{"formula": "atomic O adsorbed on Rh(111) precovered with 11.9 F per nm²", "case": "1.01 nm² cell", "xc": "optB88-vdW//rev-vdW-DF2", "remark": "the same calculation in rev-vdW-DF2 missed its lab check on clean surfaces", "formation energy w.r.t. H2O(g) + H2(g) [eV]": 1.10, "change in adsorbate binding energy from the clean surface (positive = weakened, negative = strengthened) [eV]": 0.94}
{"formula": "OOH on Ru(0001) with 1.3 hfac nm⁻² preadsorbed", "case": "1.59 nm² cell, hfac: hexafluoroacetylacetonate", "xc": "optB88-vdW//rev-vdW-DF2", "remark": "the same calculation in rev-vdW-DF2 missed its lab check on clean surfaces", "formation energy w.r.t. H2O(g) + H2(g) [eV]": 2.40}
{"formula": "CHC(CF3)O adsorbed on Ir(100)", "xc": "r2SCAN+rVV10//rev-vdW-DF2", "remark": "the same calculation in rev-vdW-DF2 missed its lab check", "formation energy referenced to gas-phase CH4, H2O, HF and H2 [eV]": 4.13}